First-principles data

At the collision theory for hard spheres 5 Å across level, the gas-phase formation of InH3 and BH2F from InH2F and BH3 via ligand exchange (remark: not checked against measurements; no saddle was found, and the real rate may be far lower) shows a log10 of the upper-bound bimolecular rate constant in cm³/(molecule·s) at 100 °C (high-pressure limit) of -9.2, a log10 of the upper-bound bimolecular rate constant in cm³/(molecule·s) at 200 °C (high-pressure limit) of -9.2, a log10 of the upper-bound bimolecular rate constant in cm³/(molecule·s) at 300 °C (high-pressure limit) of -9.1 and a log10 of the upper-bound bimolecular rate constant in cm³/(molecule·s) at 400 °C (high-pressure limit) of -9.1. At the r2SCAN+rVV10 level, Bi/Na-substituted SrHfO3 in the perovskite structure (1 Sr-site Bi and 1 Sr-site Na per 8 f.u.) (most stable arrangement identified, P1 cell fully relaxed at 0 GPa) (remark: not checked against measurements; functionals give different space groups) shows an effective coordination number of Bi of 5.4, a largest Bi displacement magnitude u_max from ideal positions of 0.38 Å, an average Na–ligand bond length of 2.597 Å, a shortest Na bond length of 2.391 Å, an effective coordination number of Na of 5.7 and a largest Na displacement magnitude u_max from ideal positions of 0.13 Å. According to ωB97M-V/SMD//B3LYP-D4, TS2 (aqueous Ga–Sb cleavage by OH⁻, GaCl2(H2O)-SbH2 cluster model of GaSb) (3 further explicit waters, etchant at 1 mol/L, hydrolysis; at this point: H transfer) has a central Ga atomic charge (IAO) of 1.06 e and a leaving Sb atom charge (IAO) of -0.22 e. According to r2SCAN, Cl substituting for Si at the coincidence interface of Si-terminated CoSi2(111) with bcc Ta(110) (solute on the most open Si site, 1.22 nm² per solute atom, 5:8 surface-cell match, 24.7° rotation, Ta strain 0.5% and -1.5%) (remark: not checked against measurements; an idealized interface, with no sites tried inside the Ta) has an E_seg relative to a substitutional site in bulk CoSi2 (negative if bound) of -0.89 eV. At the r2SCAN molecular dynamics level, the recoil ejection of MgF3 from the surface of fluorinated MgO(111), with 13.1 bridging F per nm² (outward kick normal to the surface on all of MgF3 including shared ligands, 3 Mg-O and 6 F-Mg bonds to the surface, Mg 0.96 Å below the highest atom, A = 0.91 nm², T = 0 K) (remark: not checked against measurements) shows an estimated residual outward kinetic energy of MgF3 after escape, for a recoil energy of 21.35 eV of 3.50 eV. At the LDA on r2SCAN+rVV10 geometries level, a shorted capacitor of tetragonal (P4mm) PbZr0.5Ti0.5O3 (001) between O-ended RuO2(101) electrodes (11 cation planes thick, ending in (Zr,Ti)O2, ordered alloy, rutile RuO2 strained to fit the film, abrupt single-domain model) (remark: the same calculation in HSE06 missed its lab check; the electrode is strained by up to 5.5%; an electrode reconstructed; sensitive to spin) shows an n-type SBH (polarization away from the interface) of 1.89 eV, a conduction-band offset from the electrode Fermi level (P toward the interface) of 0.84 eV, an EF − EV at the interface that the polarisation points away from of 0.48 eV and a hole barrier height for polarization directed toward the interface of 1.53 eV. At the r2SCAN ΔSCF on r2SCAN+rVV10 geometries level, a surface Cl atom (bonded to Hf of the adsorbate; 0.1 Å above the adsorbate-free surface's top heavy atom) beside reacted Hf(NMe2)4 (turned into C8H24ClHfN4 (with Cl from the slab, on Ge)) on Cl-terminated Ge(100)-(2×1) (one Cl per dimer atom) (adsorbed at an areal density of 0.78/nm²) (remark: its lab check passed, but had no case like this; other products may be lower) shows a Cl 2p3/2 core-level binding energy (CLBE, from the surface's pre-adsorption vacuum level, aligned to one measured peak) of 203.48 eV. According to r2SCAN ΔSCF, Al on Sc's site next to Zr on Sc's site in cubic Sc2O3 in Ia-3 (charge +1, on the Sc site with 6 O at 2.12 Å and the Sc site with 6 O at 2.08 to 2.16 Å, atom: Al with 6 O at 1.94 to 2.01 Å, part of the defect) (remark: such values missed their lab check, which had only other elements) has an Al 2p core-level binding energy shift relative to substitutional Al on the Sc site in charge state 0 of 0.24 eV, an initial-state contribution to the Al 2p core-level shift relative to substitutional Al on the Sc site in charge state 0 of 0.24 eV and a final-state screening term in ΔEB(Al 2p) relative to Al_Sc(q = 0) of 0.00 eV. According to HSE06-D3(BJ)//r2SCAN+rVV10, the etch step *TiF2 + *O + HF(g) + H2O(g) → *TiF2-F + *O-H + H2O(g) (HF splitting its H-F bond over TiF2 and O, with H2O as the proton's relay) on TiO2(110) (rutile, fluorinated, terminal F: 5.2 nm⁻², bridging F: 5.2 nm⁻²) (Ti–O = 1.86/1.90/1.90/2.02 Å and Ti–F = 1.97/1.97 Å for one Ti of the site before the step, 1.15 nm² supercell) (remark: not checked against measurements; a better way to the gas may need less; sensitive to the slab's thickness; the product is barely a minimum; the surface is metastable, as it has a lower form) has an energy of the desorbed gaseous product relative to its adsorbed state of 0.58 eV. At the r2SCAN on HSE06 geometries level, Mg on Hf's site next to Si on Hf's site in HfZrO4 in Pc (polar orthorhombic phase, Hf and Zr in alternate (001) planes, charge -1, spin 1/2, about C1 symmetry, nucleus: Zr with 7 O at 2.10 to 2.22 Å, 2.15 Å from the atom with the most spin) (remark: this charge is never the stable one; the isotropic part is numerically unsure by about 3 MHz; the isotropic part lacks core polarization; in a test radical the isotropic part was over 25% off the all-electron value) shows an a_iso(⁹¹Zr) of 8.38 MHz. At the r2SCAN on r2SCAN+rVV10 geometries level, one triplet O2 molecule in HfO2 glass (at one cell's bottleneck, in a ring of 4 Hf and 4 O atoms, centred 1.73 Å from the nearest atom of the undisturbed glass, closest contact O to O 2.17 Å) (remark: not checked against measurements; a learned potential made the glass; bonds of the glass change; the search can miss sites where the gas takes an electron or reacts; for the intact gas, which may also react with the glass; the gas is partly an ion, which semilocal DFT favours; some of the gas's spin passes to the glass; a lower path may be missing; the top is approximate, as no saddle converged) shows a permeation barrier (highest point on the lowest-barrier path through the glass, relative to the free gas) of 3.56 eV and an Ea for diffusion (highest transition state on the easiest route through the glass vs. the most stable site) of 2.85 eV. According to transition-state theory with Eckart tunneling on PW6B95-D3(BJ)//ωB97X-D3(BJ), the gas-phase proton-transfer reaction SiBr2(NH2)2 + NH3 → SiBr(NH2)3 + HBr (remark: the same calculation in ωB97M-V missed its lab check on rates; a lower saddle may exist) has a log10 of the high-pressure-limit rate constant (cm³ molecule⁻¹ s⁻¹) at 100 °C of -14.6, a log10 of the high-pressure-limit rate constant (cm³ molecule⁻¹ s⁻¹) at 200 °C of -14.5, a log10 of the high-pressure-limit rate constant (cm³ molecule⁻¹ s⁻¹) at 300 °C of -14.4 and a log10 of the high-pressure-limit rate constant (cm³ molecule⁻¹ s⁻¹) at 400 °C of -14.3.